{"compound": "alpha-Al2O3", "space_group": "R-3c", "system": "C on Al's site", "method": "DD-RSH-CAM", "remark": "this charge state isn't settled", "distance from the C atom to its nearest neighbour, O (charge -1) [Å]": 1.46, "displacement of the C atom from the lattice site (charge -1) [Å]": 1.44}
{"compound": "bixbyite Sc₂O₃", "system": "C_{O}", "method": "DD-RSH-CAM", "remark": "this charge state isn't settled", "distance from the C atom to its nearest neighbour, O (charge +6) [Å]": 1.36, "displacement of the C atom from the lattice site (charge +6) [Å]": 2.49}
{"compound": "rhombohedral YOF", "system": "Cᵢ", "method": "DD-RSH-CAM", "remark": "this charge state isn't settled", "distance from the C atom to its nearest neighbour, O (charge -1) [Å]": 1.36, "distance from the C atom to its nearest neighbour, O (charge -2) [Å]": 1.45, "distance from the C atom to its nearest neighbour, Y (charge -4) [Å]": 2.18}